At the r2SCAN+rVV10 level, the band of the antisymmetric Si-C stretch of CH3 bonded to Si (mixed with the rock of CH3 bonded to Si; 2 modes per cell) at the reacting site after the step O-H* + SiMe3(NMe2) → O-SiMe3* + HNMe2 on OH/Si(111) at 1 ML coverage (one OH atop each surface Si) (1.2 nm² cell) (remark: not checked against measurements; an idealized termination; the product may have lower forms) shows an infrared intensity I_⊥ (per cell, field perpendicular to the surface plane) of 0.0 km/mol.
At the GGA-PBEsol level, the band of the Hf-O stretch of O bonded to Hf and In (mixed with the motion of the slab's own bonds; one mode per cell) at the reacting site after the step Hf-O-H* + InMe3 → Hf-O-InMe2* + CH4 (earlier: HfCl4 binds at O-H and loses Cl as HCl, then H2O replaces the grafted group's Cl with OH, releasing HCl (three times)) on hydroxylated α-cristobalite SiO2(101) (single silanols, 4.9 OH/nm²) (1.6 nm² cell) (remark: not checked against measurements; noisy force constants; the product may have lower forms; less sure, as it couples to atoms that were held) shows an infrared intensity I_⊥ (per cell, field perpendicular to the surface plane) of 16 km/mol.